DFT results

PtS2 monolayer supported on a polar α-In2Se3-like Al2Te3 monolayer, 2×2/√3×√3 stacking, 30° rotation, mismatch taken up by the polar layer, its sixfold-coordinated side facing PtS2 and its dipole pointing away
functional: HSE06 on r²SCAN+rVV10 geometries
remark: not checked against measurements
ΔEC (PtS2 − polar layer): 0.326 eV
lowest conduction-band energy of PtS2 referred to the vacuum on the polar-layer side of the heterostructure: -2.826 eV